First-principles data

Si(100)(2×1)-H, one H atop each dimer atom, etch step H2O2(g) → H2O (near the surface, with no covalent bond to it) + O (on its neighbour Si and the site's own Si), with the surface's Si-Si (the named bond) parted (the first reaction of H2O2 near the Si-Si back bond of (*Si)2(*SiH)SiF), periodic surface cell, 1.18 nm² in area by rev-vdW-DF2//r2SCAN+rVV10 (remark: r2SCAN+rVV10 missed its lab check on barriers; another bond may react more easily) -> energy barrier from the adsorbed state 0.48 eV, transition-state energy relative to the separated reactants 0.13 eV, reverse barrier 5.11 eV, effective barrier, defined as the largest rise from any state to a later state 0.48 eV
SiO2(101) (α-cristobalite) with 4.9 F nm⁻², ligand transfer F* + AlCl(CH3)2 → Cl* + AlF(CH3)2, which hands Cl to a top Si atom (originally bonded to 3 O and 1 F), periodic surface cell, 1.63 nm² in area by rev-vdW-DF2//r2SCAN+rVV10 (remark: r2SCAN+rVV10 missed its lab check on barriers; a higher saddle may lie on the way; the saddle covers only part of the step) -> energy barrier from the adsorbed state 0.70 eV, transition-state energy relative to the separated reactants 0.25 eV, maximum energy climb along the path through desorption, from any state to a later one 0.70 eV
clean Ge(001)-2×1, strained by −1.5% in its plane, reaction Si2H6(g) → SiH3* + SiH3* (dissociative adsorption; the two halves go to the two atoms of one dimer) at whichever two nearby dimer atoms give the lowest path (bare Ge and bare Ge), 2.48 nm² cell by rev-vdW-DF2//r2SCAN+rVV10 (remark: r2SCAN+rVV10 missed its lab check on barriers) -> energy barrier measured from the adsorbed state 0.98 eV, transition-state energy relative to the separated reactants 0.57 eV, reverse barrier 2.16 eV, energetic span of the reaction path (largest rise from any state to a later one) 0.98 eV
otherwise H-covered Si(001)-2×1, reaction SiH2Cl2(g) → SiHCl2* + H* (dissociative adsorption) at the two atoms of one dimer (bare Ge and bare Ge), 2.36 nm² cell by rev-vdW-DF2//r2SCAN+rVV10 (remark: r2SCAN+rVV10 missed its lab check on barriers) -> energy barrier measured from the adsorbed state 0.57 eV, transition-state energy relative to the separated reactants 0.17 eV, reverse barrier 1.78 eV, energetic span of the reaction path (largest rise from any state to a later one) 0.57 eV
W (110), bare, reaction ZrCp(NMe2)3 → Zr(C5H5)(NMe2)2* + NMe2* (ZrCp(NMe2)3 = (cyclopentadienyl)tris(dimethylamido)zirconium), 1.13 nm² of surface per supercell by RPBE//r2SCAN+rVV10 (remark: r2SCAN+rVV10 missed its lab check on barriers; crowded by its periodic images; the adsorbed molecule has a nearly broken bond) -> reaction barrier from the adsorbed state 1.10 eV
amorphous HfO2 surface with an OH density of 6.7 nm⁻², reaction C3H7O* + H* → iPrOH at a full inhibitor layer of isopropanol (bound by iPrOH + OH* → C3H7O* + H2O; 5.0 per nm²), 1.19 nm² of surface per supercell by rev-vdW-DF2//r2SCAN+rVV10 (remark: r2SCAN+rVV10 missed its lab check on layers' densities and losses; one patch of a glass that a learned potential made) -> kinetic barrier 0.46 eV, E_rxn, adsorbed final state 0.10 eV, reaction energy to the separated products 0.93 eV, energy cost of desorbing the volatile by-product 0.83 eV
β-Si3N4(0001) surface with 6.0 NH2 groups and 6.0 NH groups per nm², etch step (*N)2(*NH)SiCl + HF(g) + H2O(g) → (*N)2(*NH)SiF + HCl(g) + H2O(g) (HF replacing Cl, with H2O as the proton's relay), simulation box with 1.50 nm² in-plane area by HSE06-D3(BJ)//r2SCAN+rVV10 (remark: r2SCAN+rVV10 missed its lab check on barriers) -> activation energy E_a with respect to the adsorbed reactant state 1.75 eV, transition-state energy relative to the separated reactants 0.65 eV, reverse activation barrier with respect to the adsorbed final state 1.83 eV